DFT results

| crystal | symmetry | case | method | result |
|---|---|---|---|---|
| AcAsSe | P4/nmm, #129 | - | r2SCAN+rVV10 | formation energy per atom -1.7 eV per atom |
| CaIrGa4 | Cmcm, #63 | 193Ir Mössbauer spectrum | r2SCAN | quadrupole splitting ΔEQ of Ir 1.95 mm/s; electric field gradient Vzz at Ir 11.5 ×10²¹ V/m²; EFG asymmetry parameter η at the Ir site 0.78 |
| YZrCo2Zn | Imm2, #44 | - | r2SCAN with spin–orbit coupling | mL(Zr) with spins along the c direction -0.002 Bohr magnetons; μ_orb of Zr (spins ∥ b) -0.001 Bohr magnetons |
| HfIr6Zn5 | Cmmm, #65 | - | r2SCAN | EFG asymmetry parameter η at the Hf site 0.13 |
| TaMnRu2 | P4/mmm, #123 | - | r2SCAN with spin–orbit coupling | Mn orbital moment for magnetization along [110] 0.028 Bohr magnetons; Mn orbital moment for magnetization along [1 −1 0] 0.026 Bohr magnetons |
| La5AuGe2 | I4/mcm, #140 | - | r2SCAN | Curie point temperature 23 K; magnon bandwidth W 324 meV |
| La8Ir3PTe4 | R-3m, #166 | 193Ir Mössbauer spectrum | r2SCAN+rVV10 | quadrupole splitting ΔEQ of Ir -1.97 mm/s; electric field gradient Vzz at Ir -12.7 ×10²¹ V/m²; EFG asymmetry parameter η at the Ir site 0.09 |
| Sr3SbN | P63/mmc, #194 | electrons | HSE06 with spin–orbit coupling | Seebeck coefficient α for a doping density of 1e+18/cm³ at 900 K -640 uV/K; Seebeck coefficient α for a doping density of 1e+19/cm³ at 900 K -442 uV/K; Seebeck coefficient α for a doping density of 1e+20/cm³ at 900 K -250 uV/K; Seebeck coefficient α for a doping density of 1e+21/cm³ at 900 K -94 uV/K |